Computed values

r2SCAN+rVV10 predicts that a slab model of the monoclinic ZrO2 (-111) surface (P21/c, free-standing, 3 cation layers) (bare) (remark: the same calculation in HSE06 missed its lab check; the k-mesh can miss a band edge) has an ionisation energy (from the bulk band edge, mean of both faces) of 7.15 eV.

HSE06 on r2SCAN+rVV10 geometries gives a free-standing (001) slab of tetragonal (P42/nmc) HfO2 with 6 cation layers (indexed on a 3.6 × 3.6 × 5.2 Å cell, at +3% biaxial strain, bare, held to its symmetry) (remark: not checked against measurements; keeps its phase only while its symmetry is held; the k-mesh can miss a band edge) an ionisation energy (mean of both faces) of 8.01 eV, an electron affinity (mean of both faces) of 2.92 eV and a theoretical band gap (counting any surface states) of 5.1 eV.

r2SCAN+rVV10 predicts that a free-standing (001) slab of polar orthorhombic (Pca21) Hf0.5Zr0.5O2 with 3 cation layers (polar axis c, Hf and Zr in alternate planes, bare) (remark: not checked against measurements; it may have no barrier to the lower form; only metastable; the k-mesh can miss a band edge) has an ionisation energy (polarization's positive face) of 4.86 eV, an ionisation energy (polarization's negative face) of 7.25 eV, an electron affinity (polarization's positive face) of 2.34 eV, an electron affinity (polarization's negative face) of 4.72 eV and a theoretical band gap (counting any surface states) of 2.5 eV.

one-shot HSE06 on r2SCAN+rVV10 orbitals and geometries gives a free-standing rutile (P42/mnm) TiO2(001) slab with 16 cation layers (bare) (remark: this method missed its lab check; the k-mesh can miss a band edge) an ionisation energy (from the bulk band edge, mean of both faces) of 6.64 eV.